Calculated properties

compound; symmetry; system; method; remark; ΔE_sub [eV]
tetragonal CaNi2As2 (calcium nickel arsenide); I4/mmm; substitutional silicon on the arsenic site (Si_{As}), 1 of 10 replaced; PBE; -; -0.10
zinc-blende Si0.5Ge0.5; F-43m; substitutional gallium on the silicon site (Ga_{Si}), 1 of 16 replaced; PBE; -; 0.14
rhombohedral InAlS3 (indium aluminum sulfide); R32; substitutional mercury on the aluminum site (Hg_{Al}), 1 of 6 replaced; SevenNet-0 (machine-learned potential); -; 2.57
WO3; Cmcm; Mo substituting for W, 1 in 8; r²SCAN; doubtful: it includes the strain energy of another functional's geometry; 0.74
Sc3In2N5; C2/m; Cd substituting for In, 1 in 6; MACE-MPA-0 (machine-learned potential); -; 0.77
InN (indium nitride); -; substitutional silicon on the nitrogen site (Si_{N}), 1 of 18 replaced; r²SCAN; -; 3.44
tetragonal LaPd2Ge2 (lanthanum palladium germanide); I4/mmm; substitutional barium on the lanthanum site (Ba_{La}), 1 of 5 replaced; PBE; -; 1.21
rhombohedral ordered AlP0.5As0.5; R3m; substitutional lead on the aluminum site (Pb_{Al}) (next to 3 As and 1 P), biaxial ε_∥ = +0.5% in (0001) ({111} in cubic indices), 1/14 substitution; LDA; doubtful: it includes the strain energy of another functional's geometry; 2.43